DFT results

MACE-MPA-0 (machine-learned potential) predicts that Ni5Cu7 in P3m1 has an elastic modulus C44 of 49.37 GPa, a Poisson's ratio (Hill) of 0.325, a speed of sound (longitudinal, polycrystalline) of 5.157 km/s, a polycrystalline shear wave velocity of 2.624 km/s and a ΘD (elastic) of 387.7 K.